Simulation summary

crystal; space group; functional; 3d-projected electron count per Mn site in the occupied bands; DOS-weighted average of E − E_F over occupied Mn 3d states [eV]; 3d-projected electron count per Ni site in the occupied bands; DOS-weighted average of E − E_F over occupied Ni 3d states [eV]; 2p-projected electron count per N site in the occupied bands; DOS-weighted average of E − E_F over occupied N 2p states [eV]
antiperovskite Mn3NiN; Pm-3m; r²SCAN; 5.5; -3.12; 8.9; -1.62; 4.4; -6.57